Computed values

rev-vdW-DF2//r2SCAN+rVV10 run on otherwise H-covered Si(001) with a (2×1) reconstruction, reaction BH3(g) → BH2* + H* (dissociative adsorption; BH2 goes to the Ge atom and H to the Si atom) at the two atoms of one dimer (bare Si and bare Ge), 2.36 nm² surface cell (remark: r2SCAN+rVV10 missed its lab check on barriers; other bonds change too) finished: reverse barrier height E_b,rev = 0.31 eV
a mean-field microkinetic model on r2SCAN+rVV10//rev-vdW-DF2 (worse than guessing on published processes) run on thermal ALD of CoSi on Co/Si-terminated CoSi(100) using Co(CO)3(NO), SiH4 and H2 in sequence, doses: 10 Pa for 2 s then 100 Pa for 10 s then 100 Pa for 10 s, with 5 s purges (remark: this model missed its lab check; growth from the precursor alone may be false; the model has no sink for the precursor's carbon, so any that stays limits growth; saturation is unsure, as dense layers rebuild the surface; the slab's lower magnetic state isn't used; no growth of CoSi, with solid Si3N4 favoured; that may be false, as this functional puts deposition too far uphill) finished: net Co GPC at 100 °C = 0.00 atoms/nm², net Si GPC at 100 °C = 0.00 atoms/nm²
HSE06 ΔSCF on r2SCAN+rVV10 geometries run on fluorinated α-Al2O3(0001), with 5.1 terminal F and 5.1 bridging F per nm², surface Al atom (bonded to 2 F and 2 O; 1.6 Å below the surface's top heavy atom; one of 7 alike) (remark: its lab check passed, but had no case like this) finished: Al 2p3/2 binding energy shift relative to the substrate peak = 0.15 eV
HSE06 ΔSCF on r2SCAN+rVV10 geometries run on (101)-oriented α-cristobalite SiO2 with a single-silanol surface concentration of 4.9 × 10¹⁴ cm⁻², surface Si atom (bonded to 3 O, and to C of the adsorbate; 1.7 Å below the adsorbate-free surface's top heavy atom) beside reacted C2F4 (turned into C2HF4O (with OH from the slab, on Si)), at a coverage of 0.61/nm² (remark: its lab check passed, but had no case like this; other products may be lower) finished: Si 2p3/2 core ionization energy (relative to the vacuum level of the surface with no adsorbate, calibrated using one experimental peak) = 108.52 eV, Si 2p3/2 binding energy shift relative to the substrate peak = -0.17 eV
r2SCAN run on amorphous InGaO_x (In/Ga = 1/2), O atom (bonded to 3 Ga; 3.19 Å from the defect) at an O vacancy holding one H (charge -1; as H on metal; the missing O was bonded to 2 In and 2 Ga; nearest metals Ga at 1.9 Å, Ga at 2.4 Å, In at 2.5 Å, In at 2.6 Å and In at 2.7 Å) (remark: such values missed their lab check; a learned potential made the glass; metals trap two of the electrons, and in HSE06 such forms are almost never as stable as charge +1; the sign means little, as η is near 1) finished: C_Q(¹⁷O) = -4.73 MHz, η (EFG) = 0.97
transition-state theory on r2SCAN+rVV10 run on a-Si3N4 with 4.3 NH2/nm² and 4.3 NH/nm², reaction N-H* + Ru(tmm)(CO)3 → N-Ru(CO)3(tmm·H)* (Ru(tmm)(CO)3 = tricarbonyl(trimethylenemethane)ruthenium) at a full inhibitor layer of dichlorodimethylsilane (bound by SiMe2Cl2 + H* → SiC2H6Cl* + HCl; 2.6 per nm²), A = 1.16 nm², P = 10 Pa (remark: not checked against measurements; from a constrained structure, not a true saddle; its edge-sharing tetrahedra may be unusually reactive; one patch of a glass that a learned potential made; the product can fall back, so it assumes a further step that takes 1 s; the slab has a lower form; with estimated vibrations) finished: log10(net TOF / s⁻¹) at 150 °C, without competing reactions = -38.1, log10(net TOF / s⁻¹) at 250 °C, without competing reactions = -33.4, log10(net TOF / s⁻¹) at 350 °C, without competing reactions = -30.2
r2SCAN+rVV10 run on a-HfO2 with a surface OH coverage of 6.7 per nm², reaction [C2H3O2]* + Hf(MeCp)2Me2 → Me* + [C2H3O2]Hf(MeCp)2Me* (Hf(MeCp)2Me2 = dimethylbis(methylcyclopentadienyl)hafnium) at a full inhibitor layer of acetic acid (bound by AcOH + OH* → C2H3O2* + H2O; 6.7 per nm²), less one molecule per cell,, 1.19 nm² supercell (remark: one patch of a glass that a learned potential made) finished: Bader partial charge on the reacting O atom in the transition-state structure = -1.30 e, Bader partial charge on the reacting C atom in the transition-state structure = -0.56 e
PBEsol run on Zn_6 cluster adsorbed on Ru(0001), lowest-energy structure found, unreacted with the surface (remark: the same calculation in r2SCAN+rVV10 missed its lab check; a larger cell may hold a lower, longer shape) finished: E_b/n relative to isolated adatoms (positive = attractive) = 0.15 eV, detachment energy of one atom to an isolated adatom = 0.35 eV, energy per atom above the bulk-metal reference = -0.54 eV, E_bind per atom, free-atom reference (positive = stable) = 2.12 eV, binding energy relative to separate adsorbed clusters of 4 and 2 atoms (positive if bound) = 0.64 eV, binding energy relative to separate adsorbed clusters of 3 and 3 atoms (positive if bound) = 0.55 eV